Computed values

BaSrPt<sub>2</sub>Ga<sub>2</sub> (11-20) (#164) (6.5 Å slab) was studied in r2SCAN+SOC, where its theoretical band gap E<sub>g</sub> equals 0.0 eV.
Within r2SCAN+D3(BJ), In<sub>2</sub>TeS (#160) is found to have a formation energy from the elements of -0.6 eV atom⁻¹.
Within PET-OMat-S (machine-learned potential), HfNbAg2Ge4 (Imma) is found to have an average volume per atom of 18 Å³/atom.
Ti<sub>2</sub>TaNbC<sub>3</sub> (11-20) (#160) (7.7 Å slab) was studied in GGA-PBEsol, where its electronic density of states near the Fermi level (within about 0.2 eV) equals 0.577 states/eV per atom.